{"compound": "carbon interstitial near the heterointerface of an amorphous HfO2 film on amorphous InGaZn4O7", "system": "0.4 Å into the amorphous HfO2 from interface 2, bonded to 3 O at charge +4, bonded to 2 O + 1 Zn at charge +2, Fermi level at the VBM of amorphous InGaZn4O7, against graphite", "method": "DFT (r2SCAN)", "remark": "one site in one model; not checked against measurements", "formation energy (charge +2) [eV]": -1.32}
{"compound": "gaseous S(NMe2)2", "system": "name: bis(dimethylamido)sulfur", "method": "B2GP-PLYP-D3(BJ)//ωB97X-D3(BJ)", "remark": "not checked against measurements; the ion is at best metastable", "adiabatic electron affinity (the anion is in loosely held pieces) [eV]": -0.47, "anion vertical detachment energy (the anion is in loosely held pieces) [eV]": 1.99}
{"compound": "β-Si3N4(0001) (NH2: 6.0 nm⁻², NH: 6.0 nm⁻²)", "system": "band of the Hf-N stretch of NH2 bonded to Hf (mixed with the motion of the slab's own bonds; the higher in wavenumber of 2 such; one mode per cell) at the reacting site before the step N-HfCl(NH2)2* + NH3 → N-Hf(NH2)3* + HCl (earlier: HfCl4 binds at N-H and loses Cl as HCl, then NH3 replaces the grafted group's Cl with NH2, releasing HCl (twice)), lateral cell size 1.5 nm²", "method": "r2SCAN+rVV10", "remark": "such values missed their lab check in r2SCAN+rVV10; less sure, as it couples to atoms that were held", "harmonic wavenumber [cm-1]": 544}
{"compound": "platinum", "space_group": "Fm-3m", "system": "under [111] uniaxial tensile stress", "method": "DFT (r2SCAN)", "remark": "a lower, probably false magnetic state was set aside", "stiffness of the softest long-wavelength acoustic wave (at 2.5% tensile strain) [GPa]": 16.4}
{"compound": "reaction NH3* + O* → NH2* + OH* on Rh(111) precovered with 11.9 O per nm²", "system": "simulation cell of 1.01 nm² in the surface plane", "method": "rev-vdW-DF2", "remark": "this method missed its lab check on clean surfaces' barriers", "activation barrier from the separately adsorbed reactants [eV]": 1.62, "reverse activation barrier from the separately adsorbed products [eV]": 0.74, "energy of the transition state less that on the clean surface, both relative to the gas [eV]": 1.60}
{"compound": "lone Co adatom on the Sn-alloyed Cu(111) surface, with Sn in 25% of top-layer sites", "method": "r2SCAN+rVV10", "remark": "not checked against measurements; the added element's arrangement is assumed", "hopping diffusion barrier in the easiest direction [eV]": 0.477}
{"compound": "pyridine adsorbed on bare monoclinic ZrO2(001)", "system": "molecular adsorbate, areal density 0.93 nm⁻²", "method": "HSE06-D3//r2SCAN+rVV10", "remark": "the surface is metastable, as it has a lower form; a bond of the surface opens", "adsorption energy (negative if bound) [eV]": -2.21}
{"compound": "atomic H adsorbed on Ru(10-15) precovered with 1.8 (EtCp) per nm²", "system": "1.69 nm² cell", "method": "rev-vdW-DF2", "remark": "this method missed its lab check on clean surfaces", "formation energy (against H2(g)) [eV]": -0.70}
{"compound": "gaseous Ru(OMe)2", "system": "name: dimethoxoruthenium", "method": "binary-encounter-Bethe (BEB) theory on G0W0 levels//ωB97X-D3(BJ)", "remark": "not checked against measurements", "total electron-impact ionization cross section at 10 eV [Å²]": 0.318, "total electron-impact ionization cross section at 12 eV [Å²]": 1.25, "total electron-impact ionization cross section at 15 eV [Å²]": 2.98, "total electron-impact ionization cross section at 20 eV [Å²]": 6.47, "total electron-impact ionization cross section at 30 eV [Å²]": 11.3, "total electron-impact ionization cross section at 50 eV [Å²]": 15.3}
{"compound": "Si0.5Ge0.5(100) surface with OH on the Si atom and H on the Ge atom of every dimer, on alternating sides of the dimer row", "system": "etch step (*Ge)2(*GeH)Si(OH) + H2O(g) + H2O(g) → (*Ge)(*GeH)Si(OH)2 + *GeH + H2O(g) (H2O breaking the Si-Ge back bond, with a second H2O as the proton's relay), Si site with initial bond lengths Si-O 1.66 Å and Si-Ge 2.39, 2.39, 2.46 Å, breaking the 2.39 Å bond, 1.22 nm² cell", "method": "r2SCAN+rVV10", "remark": "one random arrangement of the alloy", "length of the new Si-O bond in the product [Å]": 1.65, "length of the new Ge-H bond in the product [Å]": 1.54}
{"compound": "isolated Pt(ads) on biaxially strained Mo(110) (ε = −3%, compressive)", "method": "r2SCAN+rVV10", "distance to the nearest Mo atom (at its lowest site) [Å]": 2.51, "height above the clean surface's outermost atom (at its lowest site) [Å]": 1.95, "Bader charge (at its lowest site) [e]": -0.77, "magnitude of its Hirshfeld spin moment (at its lowest site) [μB]": 0.00}
{"compound": "Cd-substituted GaSb (F-43m, Ga-site dopant fraction 6.25%, dopant concentration 1.1×10²¹ cm⁻³)", "system": "periodic dopant array, charge state q = 0, cell fixed to the undoped r2SCAN+rVV10 lattice, no SOC", "method": "HSE06 on r2SCAN geometries", "remark": "not checked against measurements", "Fermi level below the valence band edge (undoped host with as many holes in rigid bands) [eV]": 0.386, "density of states at the Fermi level (undoped host with as many holes in rigid bands) [per eV per cm³]": 4.7e+21}
{"compound": "(001) facet of monoclinic-phase HfO2, fluorinated to 7.6 bridging F per nm²", "system": "surface O atom (bonded to 2 Hf, and to Cl of the adsorbate; 0.2 Å below the adsorbate-free surface's top heavy atom) beside reacted ClF3 (split into ClF2 (on O) and F (on Hf)), adsorbate coverage of 0.95 per nm²", "method": "HSE06 ΔSCF on r2SCAN+rVV10 geometries", "remark": "its lab check passed, but had no case like this; one of several forms of this termination; the surface is metastable, as it has a lower form; other products may be lower", "core-level O 1s binding energy (from the vacuum level of the adsorbate-free surface, calibrated to one measured line) [eV]": 537.03, "core-level O 1s binding-energy shift (relative to the substrate's own line) [eV]": 0.55}
{"compound": "Si diffusion along the coincidence interface of Rh(111) with bcc Ta(110)", "system": "6:5 coincidence cell, rotation angle 19.5°, Ta strained by -0.4% and -2.4%", "method": "DFT (PBEsol)", "remark": "the same calculation in r2SCAN missed its lab check; an idealized interface; metastable, as the host can rebuild around the defect", "energy of the pair of substitutional Si and a vacancy on Rh sites above the most stable state of Si there [eV]": 1.34}
{"compound": "the reaction Cu(acac)* + H* → Cu* + Hacac* on Al/Cu-terminated θ-CuAl2(101)", "system": "Hacac: acetylacetone (enol), acac: acetylacetonate", "method": "r2SCAN+rVV10//rev-vdW-DF2", "remark": "this method puts whole depositions too far uphill", "reaction energy (each species adsorbed separately) [eV]": 0.93}
{"compound": "tungsten mononitride", "space_group": "Pm-3m", "system": "interstitial B (B_i) diffusion, rate-limiting transition state for 3D diffusion, B adjacent to 1 N", "method": "DFT (r2SCAN)", "shortest B-N distance [Å]": 1.48, "distance of B from the nearest ideal W site [Å]": 1.52, "length of B's hop [Å]": 2.52}